Computed values

When Ni7Si in Fm-3m (-1.2% uniaxial deformation along [111]) is calculated with GGA-PBEsol, the lattice parameter along the a axis is 6.911 Å, the theoretical density is 8.835 g cm⁻³, the avg. NN distance rNN is 2.431 Å, the shortest Ni nearest-neighbour distance is 2.431 Å, the first-shell Ni bond distance (max.) is 2.456 Å and the average transverse strain is 0.316 %.
We ran r2SCAN meta-GGA on UNCl in P4/nmm (+3% uniaxial deformation along [001]) and found that its maximum site-projected spin moment is 1.979 μ_B.
We ran AM05 on Pt6GeSi2 in Cmmm and found that its density of states N(E) averaged over approximately EF ± 0.4 eV is 0.273 states/eV per atom.
We ran GGA-PBEsol on SrBi2S4 in Cmcm and found that its E_f is -0.90 eV/atom.